First-principles data

| crystal | symmetry | theory | remark | lead of the best antiparallel order over parallel spins by the RPA [meV per magnetic atom] |
|---|---|---|---|---|
| CrMoF6 | R-3 | derived from the RPA on the spins' coupling (on r2SCAN+U's orbitals) | - | 15 |
| F5GaMn | C2/c, #15 | derived from the RPA on the spins' coupling (on r2SCAN+U's orbitals) | too small to rank the orders | 2 |
| CuC2H3PO3·H2O | P21/c, #14 | derived from the RPA on the spins' coupling (on r2SCAN+U's orbitals) | too small to rank the orders | 0.3 |
| TlFeF6 | R-3 | derived from the RPA on the spins' coupling (on r2SCAN+U's orbitals) | too small to rank the orders | 5 |
| LaMoO3 | Pnma | derived from the RPA on the spins' coupling (on r2SCAN+U's orbitals) | - | 134 |
| CuMn2O8P2 | P-1, #2 | derived from the RPA on the spins' coupling (on r2SCAN+U's orbitals) | - | 11 |
| spinel Cr2HgO4 | - | derived from the RPA on the spins' coupling (on r2SCAN+U's orbitals) | too small to rank the orders | -4 |
| As2CoO6 | P-31m, #162 | derived from the RPA on the spins' coupling (on r2SCAN+U's orbitals) | - | 5 |
| MnO4Se | Cmcm, #63 | derived from the RPA on the spins' coupling (on r2SCAN+U's orbitals) | - | 6.5 |
| Zn2Fe2OTe3 | P-4m2 | derived from the RPA on the spins' coupling (on r2SCAN+U's orbitals) | - | 149 |
| sarcopside-type Ni3O8P2 | - | derived from the RPA on the spins' coupling (on r2SCAN+U's orbitals) | too small to rank the orders | 2.7 |
| BaNi2(AsO4)2 | R-3 | derived from the RPA on the spins' coupling (on r2SCAN+U's orbitals) | too small to rank the orders | 3.5 |
| AgCoO4P | Pnma, #62 | derived from the RPA on the spins' coupling (on r2SCAN+U's orbitals) | - | 5.7 |
| F6K3Mo | Fm-3m, #225 | derived from the RPA on the spins' coupling (on r2SCAN+U's orbitals) | too small to rank the orders | 0.2 |
| MnSnTe4Tl2 | I-42m, #121 | derived from the RPA on the spins' coupling (on r2SCAN+U's orbitals) | - | 8 |
| CrMgO4V | Imma, #74 | derived from the RPA on the spins' coupling (on r2SCAN+U's orbitals) | - | 28 |
| CrGeSbO6 | P-421m | derived from the RPA on the spins' coupling (on r2SCAN+U's orbitals) | - | 7.6 |